{"formula": "TaW2Ga", "sg": "P4/mmm", "xc": "PBEsol", "product of resistivity and electron mean free path, averaged over directions [10⁻¹⁶ Ω m²]": 10.66, "basal-plane ρλ [10⁻¹⁶ Ω m²]": 14.77, "out-of-plane (c-axis) ρλ product [10⁻¹⁶ Ω m²]": 6.847, "Poisson's ratio νH in the Hill approximation": 0.317, "longitudinal acoustic velocity (polycrystalline average) [km s⁻¹]": 4.817, "vt (polycrystal) [km s⁻¹]": 2.494}